Compound; Symmetry; System; Method; Remark; Result
Mn3 Sb2 (101̄1); R3̄m; 4.5 Å thick film; DFT (r2SCAN); -; "electronic DOS in a window of about ±0.2 eV centered on the Fermi energy 0.394 states/eV per atom; DOS spin polarization near EF -0.66 %; maximum local spin moment 4.105 μ_B"
Se3 Sn3 Te1 (100); P2₁/m; 8.8 Å thick film; DFT (LDA); -; electronic DOS in a window of about ±0.2 eV centered on the Fermi energy 0.292 states/eV per atom
NiCu2Zn3; P-3m1; (10-10) surface, 10.6 Å film; hybrid DFT (HSE06); doubtful; electronic DOS in a window of about ±0.2 eV centered on the Fermi energy 0.291 states/eV per atom
Al2 Cu4 Sc1 Ti1 (110); I4₁/amd; 6.4 Å thick film; hybrid DFT (HSE06); doubtful: it includes the strain energy of another functional's geometry; specific surface energy 1.75 J/m²